Formula; Symmetry; Case; Theory; Result
cubic CaMn₇O₁₂; -; (321) slab; DFT (r2SCAN); surface energy per unit area 1.34 J/m2
GdCu8Mg3AlSi3Te4Se12; Pm; -; DFT (r2SCAN); atomic volume 23.4 Å^3/atom
MgSeO3; C2/c; -; DFT (r2SCAN); "average surface energy γ_avg of the Wulff particle 0.50 J/m2; area fraction of the dominant facet family in the Wulff shape 34 %; flatness of the crystal's equilibrium form 1.45; crystal elongation from the Wulff construction 1.26; degree of sphericity of the equilibrium crystal habit 0.86; formation energy of a 5 nm nanoparticle -1.731 eV/atom"
Al1 As4 In3; P4̄3m, No. 215; -; r2SCAN+rVV10; atomic volume 26.6 Å^3/atom